Computed values

| Compound | System | Method | Remark | Result |
|---|---|---|---|---|
| homogeneous gas reaction in which AlHF2 and BH3 swap ligands to yield AlH2F and BH2F | - | ωB97X-D3(BJ) | - | internuclear separation of the reacting Al–F bond in the first reactant 1.65 Å; Al–F Mayer bond order in the first reactant (reacting bond) 1.11; net charge on the Al atom in reactant 1 by Hirshfeld partitioning 0.72 e; r(B-H) for the reacting bond of reactant 2 1.20 Å; MBO(B–H) for the reacting bond in the second reactant 0.98; Hirshfeld charge on B in the second reactant 0.18 e |
| bare Mo(110) surface | surface Mo atom (bonded to 10 Mo, and to C of the adsorbate; 0.1 Å above the adsorbate-free surface's top heavy atom) beside intact adsorbed COS, areal coverage of 0.89 per square nanometer | r²SCAN+rVV10 | partly dissociated, with a bond stretched by over 18%; at best metastable, as a reacted form is lower | length of the shortest molybdenum–molybdenum bond 2.67 Å; longest Mo–Mo bond length 3.15 Å; Mo(surface)-C(adsorbate) bond distance 2.11 Å |
| initially bare rutile GeO2(110), after replacing 8.4 O per nm² by S | reaction O(surface) + H2S(g) → S(surface) + H2O(g), 1.07 nm² surface cell | HSE06//r²SCAN+rVV10 | not checked against measurements; a rebuilt layer, which a real surface needn't reach; sensitive to the slab's thickness | coverage-averaged reaction energy, 0 → this coverage 0.12 eV; avg. reaction energy, initial coverage 5.6 nm⁻², final coverage as stated 0.34 eV |
| gaseous GeH2(vinyl) | name: dihydrido(vinyl)germanium | G0W0@ωB97X-D3(BJ)//ωB97X-D3(BJ) | not checked against measurements | binding energy of occupied level 1, counted from the highest, with levels of like energy grouped 8.0 eV; binding energy of occupied level 2, counted from the highest, with levels of like energy grouped 10.6 eV; binding energy of occupied level 3, counted from the highest, with levels of like energy grouped 10.9 eV; binding energy of occupied level 4, counted from the highest, with levels of like energy grouped 11.5 eV; binding energy of occupied level 5, counted from the highest, with levels of like energy grouped 12.1 eV; binding energy of occupied level 6, counted from the highest, with levels of like energy grouped 12.4 eV |